Simulation summary

short-circuited TiN(111)/Al₀.₆₇Sc₀.₃₃N(0001)/TiN(111) capacitor with a wurtzite film and Ti-terminated electrodes, 8 cation planes thick, ordered alloy with zigzag chains of the rarer cation, rock-salt TiN strained to fit the film, single domain, with Y in place of all the outermost cations at its top interface, polarized away from the top interface
functional: r²SCAN+rVV10
remark: not checked against measurements
average out-of-plane polar displacement of cations relative to anions in the bulk: 0.50 Å

amorphous In-Zn oxide (In:Zn = 1:1), O atom (bonded to 2 In and 2 Zn; 2.82 Å from the defect) at an O vacancy holding one H (charge +1; as H on metal; the missing O was bonded to 3 In and 1 Zn; nearest metals Zn at 1.8 Å, In at 2.2 Å, In at 2.3 Å, In at 2.8 Å and In at 2.9 Å)
functional: LAK on r²SCAN geometries
remark: such values missed their lab check; a learned potential made the glass
¹⁷O quadrupole coupling C_Q (eQV_zz/h): -1.44 MHz